cubic indium arsenide (110) grown on tetragonal silver indium selenide (110) | r2SCAN+rVV10 (remark: not checked against measurements) | valence band offset of the film with respect to the substrate 0.29 eV | conduction band offset of the film with respect to the substrate -0.02 eV
Fm-3m SrSe(100) on P21/c La2SiO5(010) | r2SCAN+rVV10 with HSE06 band edges | valence band offset of the film with respect to the substrate 2.68 eV | conduction band offset of the film with respect to the substrate -0.63 eV
α-SeO2(100) on top of silica(101) [P4_12_12] | r2SCAN+rVV10 | shortest film–substrate distance 1.66 Å | interfacial dipole -0.95 eV
cubic cobalt monosilicide (100) on top of trigonal Co2AlSi2(11-20) | r2SCAN+rVV10 | interfacial work of separation 3.28 J m-2 | shortest film–substrate distance 2.16 Å | ΔΦ (film relative to the substrate) -0.39 eV